Calculated properties

Crystal; System; Method; Remark; Result
amorphous InGaZnO4 with 6.9 OH per nm²; "surface Ga atom (bonded to 4 O, and to F of the adsorbate; 1.5 Å below the adsorbate-free surface's top heavy atom) beside reacted F2 (split into F (on Ga and Zn) and F (on Ga)), coverage 0.86 per nm²"; r2SCAN ΔSCF on r2SCAN+rVV10 geometries; "its lab check passed, but had no case like this; one small patch, and a learned potential made the glass; the surface is metastable, as it has a lower form; its calibration, in a metal, may not carry over; other products may be lower"; E_B(Ga 2p3/2) (adsorbate-free surface E_vac = 0, calibrated to one experimental line) 1122.60 eV
hydroxylated β-Ga2O3(010), with 5.8 terminal OH and 5.8 bridging OH per nm²; "surface Ga atom (bonded to 4 O; 3.4 Å below the surface's top heavy atom; one of 4 alike)"; r2SCAN ΔSCF on r2SCAN+rVV10 geometries; "its lab check passed, but had no case like this; its calibration, in a metal, may not carry over"; Ga 2p3/2 photoelectron peak position on a vacuum-referenced binding-energy scale calibrated with one experimental line 1122.70 eV
bare alpha-Al2O3 (0001); "Ga atom (in C4H10Ga; bonded to 2 C, and to 2 O of the surface) of reacted GaEt3 (split into C4H10Ga (on Al and O) and C2H5 (on Al)), at a coverage of 0.73/nm²"; PBEsol ΔSCF on r2SCAN+rVV10 geometries; "its lab check passed, but had no case like this; its calibration, in a metal, may not carry over; other products may be lower"; E_B(Ga 2p3/2) (adsorbate-free surface E_vac = 0, calibrated to one experimental line) 1122.86 eV
bare Mo(110); "Ga atom (in CH3Ga; bonded to C, and to 4 Mo of the surface) of reacted GaMe3 (split into CH3Ga (on Mo) and 2 × CH3 (on Mo)), coverage 0.89 per nm²"; r2SCAN ΔSCF on r2SCAN+rVV10 geometries; "its lab check passed, but had no case like this; its calibration, in a metal, may not carry over; other products may be lower"; Fermi-referenced Ga 2p3/2 XPS binding energy calibrated to a single measured peak 1115.79 eV
bare (110) face of GaSb; -; r2SCAN ΔSCF on r2SCAN+rVV10 geometries; "the substrate's Ga line converged slowly; its calibration, in a metal, may not carry over"; Ga 2p3/2 binding energy (interior line, about 5 Å deep, referenced to the vacuum level, calibrated to one measured line) 1121.49 eV
clean m-HfO2(-111); Ga atom (bonded to 3 C, and to O of the surface) of intact adsorbed GaEt3, at a coverage of 0.76/nm²; HSE06 ΔSCF on r2SCAN+rVV10 geometries; "its lab check passed, but had no case like this; its calibration, in a metal, may not carry over"; E_B(Ga 2p3/2) (adsorbate-free surface E_vac = 0, calibrated to one experimental line) 1121.07 eV
bare NiSi(010), in the setting Pnma, whose b is the shortest axis; Ga atom (bonded to 3 C, and to 2 Ni of the surface) of intact adsorbed GaEt3, coverage 0.89 per nm²; PBEsol ΔSCF on r2SCAN+rVV10 geometries; "its lab check passed, but had no case like this; the thin slab distorts; the surface is metastable, as it has a lower form; partly dissociated, with a bond stretched by over 18%; its calibration, in a metal, may not carry over; at best metastable, as a reacted form is lower"; Fermi-referenced Ga 2p3/2 XPS binding energy calibrated to a single measured peak 1116.13 eV
bare TiN(100); Ga atom (bonded to 3 C, and to N of the surface) of intact adsorbed GaEt3, coverage 0.86 per nm²; r2SCAN ΔSCF on r2SCAN+rVV10 geometries; "its lab check passed, but had no case like this; its calibration, in a metal, may not carry over; the hole is probably overscreened in this small cell"; Fermi-referenced Ga 2p3/2 XPS binding energy calibrated to a single measured peak 1117.34 eV
GaN(10-10) slab with each top Ga terminated by a single NH2 and each top N by a single H; -; HSE06 ΔSCF on r2SCAN+rVV10 geometries; "its lab check passed, but had no case like this; its calibration, in a metal, may not carry over"; Ga 2p3/2 binding energy (interior line, about 6 Å deep, referenced to the vacuum level, calibrated to one measured line) 1121.10 eV
GaAs(100)-(2×2), ending in As dimers with one H each; "surface Ga atom (bonded to 4 As; 1.6 Å below the surface's top heavy atom; one of 8 alike)"; HSE06 ΔSCF on r2SCAN+rVV10 geometries; "its lab check passed, but had no case like this; its calibration, in a metal, may not carry over"; Ga 2p3/2 photoelectron peak position on a vacuum-referenced binding-energy scale calibrated with one experimental line 1121.60 eV
am-SiO2 with a surface OH concentration of 4.1 per nm²; "Ga atom (in a molecule with no bond to the surface; bonded to 3 C) of intact adsorbed GaMe3, at a coverage of 0.69/nm²"; PBEsol ΔSCF on r2SCAN+rVV10 geometries; "its lab check passed, but had no case like this; one small patch, and a learned potential made the glass; the surface is metastable, as it has a lower form; its calibration, in a metal, may not carry over"; E_B(Ga 2p3/2) (adsorbate-free surface E_vac = 0, calibrated to one experimental line) 1122.11 eV
bare W(110) surface; "Ga atom (in CH3Ga; bonded to C, and to 4 W of the surface) of reacted GaMe3 (split into CH3Ga (on W) and 2 × CH3 (on W)), at a coverage of 0.88/nm²"; r2SCAN ΔSCF on r2SCAN+rVV10 geometries; "its lab check passed, but had no case like this; its calibration, in a metal, may not carry over; other products may be lower"; Fermi-referenced Ga 2p3/2 XPS binding energy calibrated to a single measured peak 1115.75 eV
bare NiAl(110); Ga atom (bonded to 3 C, and to Ni and 2 Al of the surface) of intact adsorbed GaEt3, coverage 1.08 per nm²; r2SCAN ΔSCF on r2SCAN+rVV10 geometries; "its lab check passed, but had no case like this; its calibration, in a metal, may not carry over; at best metastable, as a reacted form is lower"; Fermi-referenced Ga 2p3/2 XPS binding energy calibrated to a single measured peak 1115.97 eV